Crystal; Space group; System; Theory; Remark; Result
FeAgO₂ (001) surface; C2/c; film 5.0 angstroms in thickness; HSE06; doubtful: the run may have ended in a false, metastable or unconverged electronic or spin state; net magnetic moment μ 0.75 μB/atom
AgPt₂; P2₁/m; -; EAM (force field); -; volume 15.3 A^3/atom
Sc4InSnC2; P-6m2; (11-20) surface, 8.3 Å film; r2SCAN; -; "mean nearest-neighbour (NN) spacing 2.400 Å; separation of the film's two opposite outermost atomic planes 6.545 Å; shortest interatomic distance 2.128 Å"
PdRb₂H₆; Fm-3m; Rbᵢ⁰ defect, pure-element reservoirs, 36-atom supercell; LDA; doubtful: it includes the strain energy of another functional's geometry; defect formation energy 0.08 eV